Formula  Symmetry  System  Method  Remark  Result
hexagonal moly disilicide  P6222  (0001) cleavage, C40-type, cleavage between two mixed Mo–Si planes spaced 2.19 Å apart  PBEsol on rescaled r2SCAN geometries  not checked against measurements; treated as a metal, though r2SCAN gives it a small gap  Griffith work of fracture after relaxation in a 1×1 in-plane cell (both fracture surfaces together) 4.57 J m-2; unrelaxed work of separation (both surfaces combined) 4.95 J m-2; rigid-block cohesive strength estimated at the separation of maximum traction in r2SCAN 36.7 GPa
hexagonal elemental ruthenium  P63/mmc  cleavage along a (0001) plane doped with V at Ru sites, vanadium sheet concentration 3.95/nm², equivalent to 1 in every 4 primitive planar cells, neutral supercell, split at an interlayer distance of 2.13 Å  PBEsol on rescaled r2SCAN geometries  not checked against measurements; may be of another magnetic state  energy per unit cross-sectional area to cleave into two relaxed surfaces 6.15 J m-2
cubic rhodium monosilicide  P213  (100) cleavage, B20 type, cut across a 1.43 Å interlayer gap, Rh–Si terminated on both halves  DFT-r2SCAN  not checked against measurements  Griffith work of fracture after relaxation in a 1×1 in-plane cell (both fracture surfaces together) 3.03 J m-2; unrelaxed work of separation (both surfaces combined) 3.34 J m-2; ideal cleavage strength (rigid separation) 25.1 GPa; critical opening δ_c at peak cohesive stress 0.45 Å; rigid W_sep per broken bond 0.33 eV
ScN  Fm-3m  cleavage on the (211) plane, cut between atomic planes 0.92 Å apart, with Sc and N outermost on both sides  PBEsol on rescaled r2SCAN geometries  not checked against measurements; may depend on the slab's thickness  Griffith work of fracture after relaxation in a 1×1 in-plane cell (both fracture surfaces together) 7.05 J m-2